Computed values

HSE06 on r2SCAN+rVV10 geometries predicts that Hf0.5Zr0.5O2:Sc (Pca2₁, 12.5% cation-site substitution, 3.12% of O sites vacant for charge balance) (unstressed, a single quasi-random Hf14Zr14Sc4O62 supercell, uniform P reversal in which polar and spacer layers trade places) (remark: not checked against measurements) has a switching barrier of 36.6 meV per formula unit.
PBE0-D3(BJ)//ωB97X-D3(BJ) gives the complex of MoOClF3 with SiH2ClF formed when MoOF4 and SiH2Cl2 exchange ligands in the gas phase (S = 0) (remark: not checked against measurements) an enthalpy at 298 K relative to the separated reactants of -48.9 kJ/mol.
r2SCAN + T-matrix and Boltzmann transport gives the Ag_C defect in cubic carbon (Fd-3m, #227) (1×10^20 uncharged defects per cm³, each with 3 unpaired electrons) (remark: this method missed its lab check; leaves out scattering by the defect's spin or reorientation) a lattice thermal conductivity at 300 K (free paths limited by boundaries to 20 nm) of 62.7 W/(m K), a lattice thermal conductivity at 300 K (free paths limited by boundaries to 100 nm) of 172 W/(m K) and a lattice thermal conductivity at 300 K (free paths limited by boundaries to 1000 nm) of 329 W/(m K).
HSE06-D3(BJ)//r2SCAN+rVV10 gives the reaction O-MoO2Cl* + H2O → O-MoO2(OH)* + HCl (co-reactant's ligand exchange; following O-H* + MoO2Cl2 → O-MoO2Cl* + HCl; the grafted Mo is bonded to two O of the surface) on m-HfO2(-111) surface with mixed hydroxylation, 2.3 bridging and 2.3 terminal OH per nm² (surface cell area 1.31 nm²) (remark: r2SCAN+rVV10 missed its lab check on barriers; a higher saddle may lie on the way; the barrier may be largely the molecule's release from another site) an activation barrier (from the adsorbed state) of 1.75 eV, a transition-state energy (relative to the separated reactants) of 0.36 eV and a reverse barrier (from the adsorbed products) of 0.33 eV.
optB88-vdW//rev-vdW-DF2 predicts that the reaction Rh(CH2CHCH2)3* → Rh(CH2CHCH2)2(CH2CHCH)* + H* on Rh(111) precovered with 5.1 O per nm² (1.57 nm² cell) (remark: the same calculation in rev-vdW-DF2 missed its lab check on clean surfaces' barriers; any barrier to entering the layer is left out) has an energy of the transition state relative to the gas-phase reactant of -0.53 eV.
rev-vdW-DF2//r2SCAN+rVV10 gives the reaction PH3(g) → PH2* + H* (dissociative adsorption) at neighbouring atoms of two dimers in one row (bare Si and bare Si) on otherwise H-terminated Si(001)-(2×1) (surface cell area 2.36 nm²) (remark: not checked against measurements) an adsorption energy before reaction (negative if bound) of -1.06 eV and a reaction energy (from the separated reactants to the product) of -2.55 eV.
ωB97X-D3(BJ) predicts that gaseous MoO2(NEtMe)⁺ (singlet, cation of: (ethylmethylamido)dioxomolybdenum) has a zero-point energy of 3.208 eV.
r2SCAN+rVV10 gives a 4-layer MoSe2 slab with the stacking sequence AbA BcB CbC BcB (stacking listed bottom to top, anions in uppercase) (remark: not checked against measurements) a mean electrostatic potential at layer 2's atoms minus layer 1's (from the bottom) of -39.9 mV, an electron transfer upward from layer 1 to layer 2 of 1.41 ×10¹² cm⁻², a mean electrostatic potential at layer 3's atoms minus layer 2's (from the bottom) of -1.4 mV, an electron transfer upward from layer 2 to layer 3 of -0.02 ×10¹² cm⁻², a mean electrostatic potential at layer 4's atoms minus layer 3's (from the bottom) of -7.4 mV and an electron transfer upward from layer 3 to layer 4 of 0.09 ×10¹² cm⁻².
r2SCAN with half a core hole gives an O atom (neighbours Ga at 1.81 Å (which has 4 O), Zn at 1.86 Å (4 O), In at 2.07 Å (6 O)) in amorphous InGaZnO4 of low density (5.24 g/cm³) (defect-free, quenched sample 1, 1 eV broadening, energy scale calibrated to ZnO's measured peak) (remark: such values missed their lab check; a learned potential made the glass) an onset of the O K-edge absorption (where the cross-section reaches 0.25 Mb) of 532.48 eV, a centroid of the O K-edge absorption (over 528 to 548 eV) of 539.00 eV, a peak energy of the O K-edge absorption (1st of 2 peaks) of 535.8 eV and a peak energy of the O K-edge absorption (2nd of 2 peaks) of 539.5 eV.
PBE0-D3(BJ)//ωB97X-D3(BJ) predicts that the SiH2 + C2H4 dissociation channel of the isolated SiH2(C2H4) molecule (remark: not checked against measurements) has a bond dissociation energy at 0 K of 2.16 eV.
rev-vdW-DF2 predicts that the reaction Zn(Me-amd)(C2H5)* → Zn(Me-amd)* + C2H5* on Ir(111) (Me-amd: N,N'-dimethylacetamidinate) (remark: this method puts whole depositions too far uphill) has a reaction energy (each species adsorbed separately) of -0.44 eV.
r2SCAN meta-GGA predicts that an O atom (bonded to 2 In and 2 Zn; 2.85 Å from the defect) at interstitial H (charge -1; as H on metal; nearest metals In at 2.1 Å, In at 2.2 Å, In at 2.2 Å, In at 2.9 Å and Zn at 2.9 Å) in amorphous In-Ga-Zn-O (In:Ga:Zn = 5:1:6) (remark: not checked against measurements; a learned potential made the glass; usually not the lowest form at this charge; without the cell's charged background, about 0.2 eV higher per unit of positive charge; with the core hole its sign may differ) has an initial-state O 1s binding-energy shift (relative to its element's mean in the defect-free film) of -0.03 eV and an initial-state O 1s binding-energy shift (relative to the same atom without the defect) of -0.07 eV.
harmonic transition-state theory on RPBE//rev-vdW-DF2 predicts that the step in which adsorbed CH3CCH and adsorbed O react to give adsorbed CH2CCH and adsorbed OH on Mo(110) has a log10 of the forward rate constant in s⁻¹ (200 °C, per site at unit coverages) of -5.4, a log10 of the forward rate constant in s⁻¹ (300 °C, per site at unit coverages) of -2.3, a log10 of the forward rate constant in s⁻¹ (400 °C, per site at unit coverages) of 0.0 and a log10 of the backward rate constant in s⁻¹ (300 °C, per site at unit coverages) of 9.2.
ωB97M-V/SMD//B3LYP-D4 predicts that the wet-etch step in which aqueous F⁻ breaks the Ge-Si bond of the SiGe cluster model Ge(GeH3)2(OH)-SiH3 (adduct-free direct pathway, 1 M etchant, 3 added explicit waters) (remark: this method missed its lab check; ωB97M-V's barriers for Ge and SiGe are far above those from measured etch rates) has a gas-phase electronic part of the Gibbs energy barrier at 25 °C of 25.2 kJ/mol, a continuum solvation part of the Gibbs energy barrier at 25 °C of 62.5 kJ/mol, a zero-point part of the Gibbs energy barrier at 25 °C of -5.7 kJ/mol, a thermal enthalpy part of the Gibbs energy barrier at 25 °C of -2.1 kJ/mol and an entropic (-TΔS) part of the Gibbs energy barrier at 25 °C of 60.9 kJ/mol.
r2SCAN + a Boltzmann size-effect model predicts that L12 NbZn3 ((111) single crystal, transport along [10-1], fully diffuse surface scattering (p = 0)) (remark: not checked against measurements; its bulk resistivity comes from a calculation that missed its lab check) has a square-wire resistivity at 295 K (5 nm wide) of 33.5 μΩ cm, a square-wire resistivity at 295 K (10 nm wide) of 23.4 μΩ cm and a square-wire resistivity at 295 K (20 nm wide) of 17.7 μΩ cm.
scalar-relativistic PBE0 gives an isolated pair of neutral As and Sn atoms (lowest electronic state found, head-on collision, by centre-of-mass energy) (remark: not checked against measurements) a distance of closest approach (at 1 eV) of 1.874 Å, a distance of closest approach (at 3 eV) of 1.792 Å, a distance of closest approach (at 10 eV) of 1.623 Å, a distance of closest approach (at 30 eV) of 1.402 Å, a distance of closest approach (at 100 eV) of 1.131 Å and a distance of closest approach (at 300 eV) of 0.899 Å.